Computed values

Within r²SCAN+rVV10, the etch step (*N)2(*NH)SiF + HCl(g) → (*N)(*NH)SiClF + *NH (HCl breaking the Si-N back bond (to *N)) on β-Si3N4(0001) with 6.0 OH and 6.0 NH per nm² (1.50 nm² cell) (remark: this method missed its lab check on barriers; the surface is metastable, as it has a lower form) is found to have an activation energy from the adsorbed state of 1.61 eV.

The etch step *AlF2 + *O + HF(g) + HF(g) → *AlF2-F + *O-H + HF(g) (HF splitting its H-F bond over AlF2 and O, with a second HF as the proton's relay) on fluorinated α-Al<sub>2</sub>O<sub>3</sub>(0001) with surface densities of 5.1 nm⁻² terminal F and 5.1 nm⁻² bridging F (1.37 nm² slab model) was studied in RPBE//r²SCAN+rVV10 (remark: not checked against measurements; a barrierless path may exist; a higher saddle may lie on the way; the molecule first splits at other atoms; the saddle covers only a later part of the step), where its activation energy from the adsorbed state equals 0.80 eV and its TS energy relative to isolated reactants equals 0.11 eV.

Within r²SCAN+rVV10, the etch step (*Ge)GeF3 + Br(g) → *Ge• + GeBrF3(g) (Br• breaking the last Ge-Ge back bond; once the site has reacted with 2 F2) on F-terminated Ge(110) with one F per top-layer Ge atom (A = 1.36 nm² per surface cell) (remark: this method missed its lab check on barriers; semilocal DFT tends to lower or remove radicals' barriers) is found to have an activation energy from the adsorbed state of 0.27 eV.

The ligand transfer F* + SnCl4 → Cl* + SnFCl3, which hands Cl to a top Si atom (originally bonded to 3 O and 1 F) on amorphous SiO2 with 4.1 F per nm² (1.45 nm² cell) was studied in HSE06-D3(BJ)//r²SCAN+rVV10 (remark: r2SCAN+rVV10 missed its lab check on barriers; one patch of a glass that a learned potential made; the surface is metastable, as it has a lower form), where its activation energy from the adsorbed state equals 1.71 eV, its transition state energy with respect to the separated reactants equals 0.97 eV, its E<sub>a</sub>,rev (from the adsorbed products) equals 0.42 eV and its overall barrier including desorption (largest rise from any state to a later one) equals 1.71 eV.

The ligand transfer F* + SiCl(CH3)3 → Cl* + SiF(CH3)3, which hands Cl to a top Ga atom (originally bonded to 5 F) on GaF<sub>3</sub>(01-12) surface at its five-coordinated site (A = 2.01 nm² per surface cell) was studied in rev-vdW-DF2//r²SCAN+rVV10 (remark: r2SCAN+rVV10 missed its lab check on barriers; a lower path may exist), where its activation energy from the adsorbed state equals 0.58 eV, its transition state energy with respect to the separated reactants equals -0.47 eV and its E<sub>a</sub>,rev (from the adsorbed products) equals 0.78 eV.

Within rev-vdW-DF2 on r²SCAN+rVV10 geometries, the reaction Si-H + NH3 → Si-NH2 + H2 of one molecule with one Si-H bond in amorphous hydrogenated silicon-rich nitride (SiN:H) with 13 atomic percent hydrogen (simulation cell Si<sub>52</sub>N<sub>56</sub>H<sub>16</sub>) (avg. over 3 typical bond sites) (remark: barely checked against measurements; the glass is a bond-switching model; probably about 0.2 eV too low, to judge by coupled cluster on molecules; at some sites a higher saddle may lie on the way; at some sites it includes the molecule's move from another atom, where it may react more easily) is found to have an energy barrier relative to the most stable pre-reaction complex at the bond of 1.40 eV.

The reaction OH* → O* + H* (ligand's decomposition on a metal; following H2O → OH* + H) on W(110) surface, no adsorbates or surface termination groups (lateral cell area of 1.13 nm²) was studied in RPBE//r²SCAN+rVV10 (remark: not checked against measurements), where its E<sub>a</sub> equals 0.51 eV and its barrier for the reverse reaction equals 1.72 eV.

The etch step (*N)(*O)2Si(NH2) + HF(g) + HF(g) → (*N)(*O)2SiF + HF(g) + NH3(g) (HF replacing NH2, with a second HF as the proton's relay) on amorphous Si2N2O with 1.7 NH2, 3.4 OH and 3.4 NH per nm² (at the Si that starts bonded to O at 1.63, O at 1.64, N at 1.71 and N at 1.72 Å, whose 1.71 Å bond breaks, 1.18 nm² cell) was studied in r²SCAN+rVV10 (remark: this method missed its lab check on barriers; a higher saddle may lie on the way; its edge-sharing tetrahedra may be unusually reactive; one patch of a glass that a learned potential made; one site of one small amorphous model; the saddle covers only a later part of the step; the surface is metastable, as it has a lower form), where its activation energy from the adsorbed state equals 0.38 eV, its TS energy relative to isolated reactants equals -1.44 eV and its overall energy barrier (largest increase from any state to a subsequent one, including desorption) equals 1.15 eV.

Within HSE06-D3(BJ)//r²SCAN+rVV10, the reaction Si2Cl6(g) → Si2Cl5* + Cl* (dissociative adsorption) at the two atoms of one dimer (bare Si and bare Si) on otherwise Cl-terminated Si(001)-(2×1) (lateral cell size 2.36 nm²) (remark: r2SCAN+rVV10 missed its lab check on barriers) is found to have an activation energy from the adsorbed state of 0.49 eV, a TS energy relative to isolated reactants of -0.34 eV, an activation energy of the backward reaction of 2.11 eV and an overall energy barrier (largest rise from any state to a subsequent one) of 0.49 eV.

The ligand transfer F* + Sn(acac)2 → acac* + SnF(acac), which hands acac to a top Al atom (originally bonded to 5 F) on amorphous AlF<sub>3</sub> (a-AlF<sub>3</sub>) (A = 1.39 nm² per surface cell) was studied in rev-vdW-DF2//r²SCAN+rVV10 (remark: r2SCAN+rVV10 missed its lab check on barriers; a higher saddle may lie on the way; a lower path may exist; one site of one small amorphous model; the barrier may be largely the molecule's release from another site; the saddle may be that of another motion), where its activation energy from the adsorbed state equals 2.23 eV, its transition state energy with respect to the separated reactants equals 0.16 eV and its E<sub>a</sub>,rev (from the adsorbed products) equals 1.40 eV.

Within ωB97M-V//r²SCAN+rVV10, the reaction AlMe3 → AlMe2* + Me* (dissociative adsorption) on MgO(100) clean surface (lateral cell area of 1.41 nm²) (remark: r2SCAN+rVV10 missed its lab check on barriers) is found to have an activation energy from the adsorbed state of 2.09 eV, an E<sub>TS</sub> relative to separated reactants of 0.08 eV and a barrier for the reverse reaction of 0.03 eV.

Within rev-vdW-DF2 on r²SCAN+rVV10 geometries, the reaction Ga-O + NH3 → Ga-NH2 + H-O of one molecule with one Ga-O bond in Ga<sub>2</sub>O<sub>3</sub> in non-crystalline form (bond selected as typical, Ga–O distance 1.88 Å, first shell of 4 O for the attacked Ga and 3 Ga for the leaving O, Ga–O–Ga angles involving the bond 123°, 136°) (remark: barely checked against measurements; a learned potential made the glass; other bonds change too; probably about 0.2 eV too low, to judge by coupled cluster on molecules; the search is unsure in glasses with a metal; includes the molecule's move from another atom, where it may react more easily; the attacked bond doesn't fully break) is found to have an energy barrier relative to the most stable pre-reaction complex at the bond of 1.31 eV.

The reaction O-ZnEt* + H2O → O-Zn(OH)* + C2H6 (co-reactant's ligand exchange; following O-H* + ZnEt2 → O-ZnEt* + C2H6; the grafted Zn is bonded to one O and one OH of the surface) on hydroxylated monoclinic HfO2(-111), with 2.3 terminal OH and 2.3 bridging OH per nm² (1.31 nm² cell) was studied in RPBE//r²SCAN+rVV10 (remark: r2SCAN+rVV10 missed its lab check on barriers; a higher saddle may lie on the way), where its activation energy from the adsorbed state equals 0.88 eV, its E<sub>TS</sub> relative to separated reactants equals 0.19 eV and its activation energy of the reverse reaction starting from the adsorbed products equals 1.12 eV.

Within RPBE//r²SCAN+rVV10, the reaction Ti(NMe2)3* → Ti(NMe2)2* + NMe2* (further dissociation; following Ti(NMe2)4 → Ti(NMe2)3* + NMe2*; the grafted Ti is bonded to three O of the surface) on clean anatase-TiO<sub>2</sub>(101) (lateral cell size 1.16 nm²) (remark: not checked against measurements) is found to have an E<sub>a</sub> of 1.52 eV and an activation energy of the backward reaction of 0.23 eV.

Within ωB97M-V//r²SCAN+rVV10, the ligand transfer F* + TiCl4 → Cl* + TiFCl3, which hands Cl to a top Sn atom (originally bonded to 6 F; already with 2 Cl in place of as many F) on (001) SnF<sub>4</sub> surface (A = 1.65 nm² per surface cell) (remark: r2SCAN+rVV10 missed its lab check on barriers; a higher saddle may lie on the way; a lower path may exist) is found to have an activation energy from the adsorbed state of 0.93 eV, a transition state energy with respect to the separated reactants of 0.50 eV, an E<sub>a</sub>,rev (from the adsorbed products) of 0.58 eV and an overall barrier including desorption (largest rise from any state to a later one) of 0.93 eV.

The reaction Mg(C5H5)2(g) + H* → MgC5H5* + C5H6(g) (exchange with a surface group; the molecule's C atom bonds to the surface group's H atom, and the rest of the molecule stays on the surface) at a surface N atom on H-covered AlN(000-1) surface (H adatoms at 0.75 per surface atom, 1.00 nm² cell) was studied in ωB97M-V//r²SCAN+rVV10 (remark: not checked against measurements; crowded by its periodic images), where its activation energy from the adsorbed state equals 1.59 eV, its E<sub>TS</sub> relative to separated reactants equals 0.50 eV and its activation energy of the reverse reaction starting from the adsorbed products equals 1.26 eV.

The reaction AsH3(g) → AsH2* + H* (dissociative adsorption; AsH2 goes to the Ga atom and H to the As atom) at two bonded surface atoms (bare Ga and bare As) on bare GaAs(110) with an in-plane strain of −3.0% (lateral cell area of 1.27 nm²) was studied in r²SCAN+rVV10 (remark: this method missed its lab check on barriers), where its activation energy from the adsorbed state equals 1.20 eV, its E<sub>TS</sub> relative to separated reactants equals 0.56 eV and its barrier for the reverse reaction equals 0.64 eV.

Within rev-vdW-DF2//r²SCAN+rVV10, the etch step *OH + *OH → *O + H2O(g) (H2O forming from OH and a neighbouring OH; once the site has reacted with 2 HBr) on adsorbate-free wurtzite-type ZnO(10-10) (1.34 nm² slab model) (remark: not checked against measurements; the initial surface may have a lower form) is found to have an E<sub>a</sub> of 1.89 eV and a reverse barrier height measured from the adsorbed product state of 0.76 eV.

Within HSE06-D3(BJ)//r²SCAN+rVV10, the reaction H2O(g) → OH* + H* (dissociative adsorption; OH goes to the Sn atom and H to the Ge atom) at the two atoms of one dimer (bare Ge and bare Sn) on otherwise H-terminated Ge(001)-(2×1) (lateral cell area of 2.56 nm²) (remark: r2SCAN+rVV10 missed its lab check on barriers) is found to have an activation energy from the adsorbed state of 1.11 eV, an E<sub>TS</sub> relative to separated reactants of 0.57 eV and a barrier for the reverse reaction of 1.46 eV.

The reaction B(CH3)3(g) → B(CH3)2* + CH3* (dissociative adsorption) at the two atoms of one dimer (bare C and bare C) on otherwise H-covered diamond(001)-2×1 (1.01 nm² cell) was studied in HSE06-D3(BJ)//r²SCAN+rVV10 (remark: r2SCAN+rVV10 missed its lab check on barriers), where its activation energy from the adsorbed state equals 0.63 eV, its E<sub>TS</sub> relative to separated reactants equals 0.25 eV, its barrier for the reverse reaction equals 2.69 eV and its overall energy barrier (largest rise from any state to a later one) equals 0.63 eV.

Within rev-vdW-DF2//r²SCAN+rVV10, the ligand transfer F* + SiCl3(CH3) → Cl* + SiFCl2(CH3), which hands Cl to a top La atom (originally bonded to 9 F) on (0001) LaF<sub>3</sub> surface (A = 1.33 nm² per surface cell) (remark: r2SCAN+rVV10 missed its lab check on barriers; other bonds change too) is found to have an E<sub>a</sub> from the initial state of the path of 0.29 eV, a transition state energy with respect to the separated reactants of -0.18 eV, an E<sub>a</sub>,rev (from the adsorbed products) of 0.89 eV and an overall barrier including desorption (largest rise from any state to a later one) of 0.55 eV.

Within ωB97M-V//r²SCAN+rVV10, the reaction S-H* + InMe3 → S-InMe2* + CH4 (first ligand exchange) on zinc-blende ZnS(110), with one H<sub>2</sub>S for each top Zn, a third of them split into SH and H (lateral cell area of 1.22 nm²) (remark: r2SCAN+rVV10 missed its lab check on barriers) is found to have an activation energy from the adsorbed state of 0.46 eV, an E<sub>TS</sub> relative to separated reactants of -0.50 eV, an activation energy of the reverse reaction starting from the adsorbed products of 2.37 eV and an overall energy barrier including desorption (largest rise from any state to a later one) of 0.46 eV.

Within rev-vdW-DF2//r²SCAN+rVV10, the etch step (*Si)SiCl3 → *SiCl + SiCl2(g) (SiCl2 leaving; once the site has reacted with 2 HCl) on Cl-terminated Si<sub>0.5</sub>Ge<sub>0.5</sub>(100)-(2×1) with one Cl per dimer atom (at the Si coordinated before reaction to three Cl (2.04, 2.04, 2.04 Å) and one Si (2.38 Å), the 2.04 Å and 2.38 Å bonds breaking, 1.22 nm² cell) (remark: r2SCAN+rVV10 missed its lab check on barriers; includes the strain of a crowded layer; one random arrangement of the alloy) is found to have an E<sub>a</sub> of 1.39 eV.

The etch step *InBr + Br2(g) → *InBr-Br + Br (on 1 P), where Br is shared with In (Br2 splitting its Br-Br bond; once the site has reacted with 1 Br2) on clean InP(110) surface (A = 1.47 nm² per surface cell) was studied in RPBE//r²SCAN+rVV10 (remark: not checked against measurements; a higher saddle may lie on the way; a lower path may exist; the saddle covers only a later part of the step), where its E<sub>a</sub> from the initial state of the path equals 0.68 eV and its transition state energy with respect to the separated reactants equals -0.85 eV.